Computed values

hydroxylated rutile SnO2(110) with terminal OH at 4.7 nm⁻² and bridging OH at 4.7 nm⁻², reaction O-H* + SiH3(NiPr2) → O-SiH3* + HNiPr2 (first ligand exchange), A = 1.29 nm² per surface cell
functional: HSE06-D3(BJ)//r2SCAN+rVV10
remark: r2SCAN+rVV10 missed its lab check on barriers; a higher saddle may lie on the way; a lower path may exist; other bonds change too; sensitive to the slab's thickness; the by-product is still bonded
reverse barrier from the adsorbed products: 0.22 eV

near-interface V_O, amorphous SiO2 on 1L MoS2, 4.5 Å into the amorphous SiO2 from interface 1, total charge 0, reaction: Si-Si + a free H atom → Si• + H-Si, or a bridge of H
functional: RPBE
remark: one path at one site in one model; may include a change elsewhere in the stack; a doubtful saddle; no saddle lies above both ends; not checked against measurements
activation energy of the reverse reaction: 0.94 eV

O vacancy in the interfacial region of orthorhombic Hf0.5Zr0.5O2(100) on amorphous Al2O3, 0.8 Å into the orthorhombic Hf0.5Zr0.5O2 from interface 1, total charge +1, reaction: H in the O vacancy → the vacancy + H on a nearby anion
functional: r2SCAN
remark: one path at one site in one model; a higher saddle may be missing; the products have a lower arrangement; not checked against measurements
activation energy of the reverse reaction: 0.58 eV

In dangling bond (back-bonded to two P and one O) near the HfO2/In-terminated InP(001) interface, 0.9 Å into the InP from interface 2, the lower cation-terminated (001) face of InP against HfO2, total charge 0, reaction: In-H → bare In + H in a nearby bond
functional: r2SCAN
remark: one path at one site in one model; the bonds that change differ from those named; the products have a lower arrangement; not checked against measurements
activation energy of the reverse reaction: 0.79 eV
E_FS − E_IS: 0.96 eV

Si(001)/SiO2 interface, model 3, Si dangling bond (backed by three Si, a centre of the Pb family) near the interface, 0.9 Å into the Si from interface 1, total charge 0, reaction: Si-H + H2O → Si-OH + H2
functional: HSE06
remark: one path at one site in one model; not checked against measurements
activation energy of the reverse reaction: 1.76 eV

O vacancy near the amorphous Al2O3/β-Ga2O3(-201) interface, 0.7 Å into the amorphous Al2O3 from interface 2, total charge +2, reaction: H in the O vacancy + H on a nearby anion → the vacancy + H2
functional: HISS
remark: one path at one site in one model; not checked against measurements
activation energy of the reverse reaction: 0.22 eV

α-cristobalite SiO2(101) with a single-silanol density of 4.9 nm⁻², reaction Zn-O-H* + InMe3 → Zn-O-InMe2* + CH4 (next cycle's ligand exchange; following O-H* + ZnMe2 → O-ZnMe* + CH4 and then O-ZnMe* + H2O → O-Zn(OH)* + CH4; the grafted Zn is bonded to one O and one OH of the surface), in-plane supercell area of 1.63 nm²
functional: rev-vdW-DF2//r2SCAN+rVV10
remark: r2SCAN+rVV10 missed its lab check on barriers; a lower path may exist; other bonds change too
reverse barrier from the adsorbed products: 1.63 eV

near-interface Si dangling bond with three C back-bonds at nitrided SiO2 on polar-face 4H-SiC, 0.7 Å into the 4H-SiC from interface 1, the Si face, (0001), of 4H-SiC against nitrided SiO2, total charge -1, reaction: Si-H → bare Si + H in a nearby bond
functional: HISS
remark: one path at one site in one model; the same calculation in HSE06 missed its lab check
activation energy of the reverse reaction: 0.04 eV

Si dangling bond with one back bond each to Ge, O and Si near the SiO2/Si0.5Ge0.5(001) interface (Si0.5Ge0.5 strained to Si), 0.7 Å into the Si0.5Ge0.5 from interface 2, total charge 0, reaction: Si-H + H′2 → Si-H′ + HH′
functional: r2SCAN
remark: one path at one site in one model; the products have a lower arrangement; the same calculation in HSE06 missed its lab check
activation energy of the reverse reaction: 1.39 eV

bare Rh(111), reaction BH3 → BH2* + H* (dissociative adsorption), 0.99 nm² cell
functional: RPBE//r2SCAN+rVV10
remark: r2SCAN+rVV10 missed its lab check on barriers; a higher saddle may lie on the way; a lower path may exist; its electronic state is in doubt; other bonds change too; r2SCAN+rVV10's magnetism here may be an artefact; the saddle covers only a later part of the step; the saddle covers only part of the step
reverse reaction barrier: 0.17 eV

CoCl2 surface with (10-14) orientation, ligand transfer Cl* + Al(CH3)3 → CH3* + AlCl(CH3)2, which hands CH3 to a top Co atom (originally bonded to 5 Cl), surface area of 1.49 nm² per cell
functional: r2SCAN+rVV10
remark: this method missed its lab check on barriers; a higher saddle may lie on the way; a lower path may exist; its electronic state is in doubt
reverse barrier from the adsorbed products: 0.23 eV

amorphous Si2N2O with 1.7 NH2, 3.4 OH and 3.4 NH per nm², etch step (*N)(*O)2Si(NH2) + HF(g) + HF(g) → (*N)(*O)2SiF + HF(g) + NH3(g) (HF replacing NH2, with a second HF as the proton's relay), at the Si that starts bonded to O at 1.63, O at 1.64, N at 1.71 and N at 1.72 Å, whose 1.71 Å bond breaks, 1.18 nm² cell
functional: HSE06-D3(BJ)//r2SCAN+rVV10
remark: r2SCAN+rVV10 missed its lab check on barriers; a higher saddle may lie on the way; its edge-sharing tetrahedra may be unusually reactive; one patch of a glass that a learned potential made; one site of one small amorphous model; the saddle covers only a later part of the step; the saddle covers only part of the step; the surface is metastable, as it has a lower form
reverse barrier from the adsorbed products: 0.71 eV

otherwise bare GaN(10-10), reaction Ga(CH3)3(g) + NH2* → NH(Ga(CH3)2)* + CH4(g) (exchange with a surface group; the two bonds swap partners) at a surface Ga atom, H bonded to a neighbouring N, A = 1.32 nm² per cell
functional: HSE06-D3(BJ)//r2SCAN+rVV10
remark: not checked against measurements; a higher saddle may lie on the way; the saddle covers only a later part of the step; the saddle covers only part of the step
reverse barrier from the adsorbed products: 0.35 eV

hydroxylated (111) surface of MgO with 13.1 bridging OH nm⁻², reaction OH* + CF3COOH → O2CCF3* + H2O (surface group's replacement), A = 0.91 nm² per surface cell
functional: ωB97M-V//r2SCAN+rVV10
remark: not checked against measurements; a barrierless path may exist; a higher saddle may lie on the way; a lower path may exist; the saddle covers only a later part of the step; the saddle covers only part of the step; the saddle may be that of another motion
barrier for the back reaction out of an intermediate: 1.17 eV

(2×1)-reconstructed Ge(100) carrying one Br on every dimer atom, etch step F(g) → F (on its neighbour Ge), with none of the surface's bonds parted (the first reaction of F• near the Ge-Ge back bond of (*Ge)2GeBr2; once the site has reacted with 1 Br2), surface area of 1.28 nm² per cell
functional: r2SCAN+rVV10
remark: this method missed its lab check on barriers; a barrierless path may exist; another bond may react more easily; includes the strain of a crowded layer; its electronic state is in doubt; one ligand starts as a bridge to another atom; semilocal DFT tends to lower or remove radicals' barriers; the etchant has already bound at the start; the saddle covers only part of the step; the saddle may be that of another motion
E_a,rev: 0.21 eV

(0001)-oriented β-Si3N4 covered by NH2 and NH species at respective areal densities of 6.0 and 6.0 per nm², etch step (*N)2(*NH)Ti(NH2) + HCl(g) → (*N)2(*NH)TiCl + NH3(g) (HCl replacing NH2; Ti in place of the reacting Si atom), simulation cell of 1.50 nm²
functional: HSE06-D3(BJ)//r2SCAN+rVV10 with a ωB97M-V cluster correction
remark: r2SCAN+rVV10 missed its lab check on barriers; a higher saddle may lie on the way; the saddle covers only a later part of the step; the saddle covers only part of the step
reverse barrier from the adsorbed products: 0.15 eV

CaF2(111), ligand transfer F* + HBr → Br* + HF, which hands Br to a top Ca atom (originally bonded to 7 F), 1.52 nm² cell
functional: r2SCAN+rVV10
remark: this method missed its lab check on barriers; a barrierless path may exist; a higher saddle may lie on the way; the saddle covers only a later part of the step; the saddle covers only part of the step
reverse barrier from the adsorbed products: 0.30 eV

regular O atom near the interface of Al2O3 on cation-terminated In0.5Ga0.5As(001), 0.5 Å into the amorphous Al2O3 from interface 1, the upper cation-terminated (001) face of In0.5Ga0.5As against Al2O3, total charge +1, reaction: H in a bond of the channel → H on the interface's O
functional: HISS
remark: one path at one site in one model; the bonds that change differ from those named; the products have a lower arrangement; not checked against measurements
activation energy of the reverse reaction: 0.55 eV
E_FS − E_IS: 0.46 eV

V_O near the a-La2O3/a-SiO2 interface, 1.2 Å into the amorphous SiO2 from interface 1, total charge +1, reaction: Si-H-Si → Si-Si + H on a nearby anion
functional: r2SCAN
remark: one path at one site in one model; an end point may not be fully relaxed; the path dips below its end; the products have a lower arrangement; not checked against measurements
activation energy of the reverse reaction: 1.71 eV
E_FS − E_IS: 0.27 eV

near-interface Ga dangling bond with three N back-bonds at HfO2/GaN(0001), 0.7 Å into the GaN from interface 1, the Ga face, (0001), of GaN against HfO2, total charge 0, reaction: Ga• + H2O → Ga-OH + H
functional: HISS
remark: one path at one site in one model; the end was held apart, and is no minimum; the released atom ends up bonded, not free; a doubtful saddle; no saddle lies above both ends; the climb out of an intermediate well exceeds this barrier; more than one step, with one saddle converged; not checked against measurements
activation energy of the reverse reaction: 0.00 eV

O vacancy in the interfacial region of orthorhombic HfO2(100) on amorphous Al2O3, 0.0 Å into the amorphous Al2O3 from interface 1, total charge +1, reaction: H in the O vacancy → the vacancy + H on a nearby anion
functional: HISS
remark: one path at one site in one model; the products have a lower arrangement; not checked against measurements
activation energy of the reverse reaction: 0.15 eV
E_FS − E_IS: 2.85 eV

(OH + H)/AlN(10-10) (1 OH per top Al site, 1 H per top N site), etch step *Al + *NH + HCl(g) + H2O(g) → *Al-Cl + *NH-H + H2O(g) (HCl splitting its H-Cl bond over Al and NH, with H2O as the proton's relay), simulation cell of 0.93 nm²
functional: HSE06-D3(BJ)//r2SCAN+rVV10
remark: not checked against measurements; a higher saddle may lie on the way; a lower path may exist; the saddle covers only a later part of the step; the saddle covers only part of the step; the surface is metastable, as it has a lower form
reverse barrier from the adsorbed products: 0.21 eV

vacant oxygen site near the boundary between the Al2O3 overlayer and indium-terminated InAs(001), 0.4 Å into the amorphous Al2O3 from interface 1, the upper cation-terminated (001) face of InAs against Al2O3, total charge 0, reaction: the O vacancy + H2 → 2 H on its cations
functional: HSE06
remark: one path at one site in one model; the H2 is bound to the site; an end point may not be fully relaxed; may include a change elsewhere in the stack; not checked against measurements
activation energy of the reverse reaction: 0.98 eV

near-interface Si dangling bond (back bonds: 2 Si, 1 O) in Al2O3 on Si(001), 0.6 Å into the Si from interface 1, the upper (001) face of Si against Al2O3, total charge 0, reaction: Si-H + NH3 → Si-NH2 + H2
functional: RPBE
remark: one path at one site in one model; the bonds that change differ from those named; the products have a lower arrangement; not checked against measurements
activation energy of the reverse reaction: 0.45 eV
E_FS − E_IS: 0.43 eV

V_O near the a-Hf0.5Zr0.5O2/a-SiO2 interface, 1.9 Å into the amorphous Hf0.5Zr0.5O2 from interface 1, total charge +1, reaction: H in the O vacancy → the vacancy + H on a nearby anion
functional: HISS
remark: one path at one site in one model; the products have a lower arrangement; not checked against measurements
activation energy of the reverse reaction: 0.58 eV
E_FS − E_IS: 2.47 eV

near-interface Ga dangling bond with three N back-bonds at Al2SiO5/GaN(0001), 0.9 Å into the GaN from interface 1, the Ga face, (0001), of GaN against Al2SiO5, total charge 0, reaction: Ga-H → bare Ga + H on a nearby anion
functional: HISS
remark: one path at one site in one model; the products have a lower arrangement; not checked against measurements
activation energy of the reverse reaction: 0.21 eV
E_FS − E_IS: 2.11 eV

near-interface O vacancy in HfO2/SiO2/strained Si0.5Ge0.5(001) (in-plane lattice constant of Si), 0.3 Å into the Si0.5Ge0.5 from interface 1, the upper (001) face of Si0.5Ge0.5 against SiO2, total charge 0, reaction: Si-Si + H2O → Si-OH + H-Si
functional: HISS
remark: one path at one site in one model; not checked against measurements
activation energy of the reverse reaction: 1.84 eV

2×1-reconstructed Si0.5Ge0.5(100) surface, one Cl per dimer atom, etch step H(g) → H (on the site's own Ge), with the surface's Ge-Si and Ge-Cl parted, and Si-Cl formed (the first reaction of H• near the Ge-Si back bond of (*Si)GeCl3; once the site has reacted with 2 Cl2), starting geometry around one Ge atom: Ge-Cl bonds of 2.17, 2.17 and 2.17 Å, Ge-Si bond of 2.52 Å, in a cell of 1.22 nm²
functional: rev-vdW-DF2//r2SCAN+rVV10
remark: r2SCAN+rVV10 missed its lab check on barriers; another bond may react more easily; includes the strain of a crowded layer; its electronic state is in doubt; one random arrangement of the alloy; semilocal DFT tends to lower or remove radicals' barriers; the path was followed in a higher electronic state
E_a,rev: 1.92 eV

unmodified (-111) face of monoclinic-phase HfO2, etch step Cl2(g) → Cl (on 1 Hf and 1 O) + Cl (on 1 Hf), with the surface's Hf-O parted (Cl2 breaking its Cl-Cl bond), surface area of 1.31 nm² per cell
functional: r2SCAN+rVV10
remark: not checked against measurements; a higher saddle may lie on the way; the saddle covers only a later part of the step; the saddle covers only part of the step
E_a,rev: 0.43 eV

amorphous Al2O3 with a surface OH concentration of 7.2 × 10¹⁴ cm⁻², etch step *Al + *OH + HI(g) → *Al-I + H2O(g) (HI turning OH into H2O), surface area of 1.11 nm² per cell
functional: rev-vdW-DF2//r2SCAN+rVV10
remark: not checked against measurements; a higher saddle may lie on the way; a lower path may exist; one patch of a glass that a learned potential made; other bonds change too; the saddle covers only a later part of the step; the saddle covers only part of the step; the surface is metastable, as it has a lower form
reverse barrier from the adsorbed products: 0.08 eV

otherwise clean Si(001)-2×1 with an in-plane strain of +3.0%, reaction SiH3* → SiH2* + H* (decomposition of an adsorbed fragment; the group's H moves to a surface Si atom that is two bonds from its site) at the two atoms of one dimer (Si-SiH3 and Si-H), A = 2.51 nm² per surface cell
functional: r2SCAN+rVV10
remark: this method missed its lab check on barriers; a bare dimer is flat rather than buckled in some state; a spin crossing wasn't calculated; its electronic state is in doubt; on this stretched face a flat dimer may be lower
reverse reaction barrier: 0.45 eV

clean Cu2O(111) surface, etch step CH2F2(g) → CH2F (on 1 Cu) + F (on 1 Cu), with the surface's Cu-Cu and Cu-Cu formed (CH2F2 breaking its C-F bond), simulation cell of 1.24 nm²
functional: rev-vdW-DF2//r2SCAN+rVV10
remark: not checked against measurements; a higher saddle may lie on the way; the saddle covers only a later part of the step; the saddle covers only part of the step; the surface is metastable, as it has a lower form
activation energy of the reverse reaction: 0.76 eV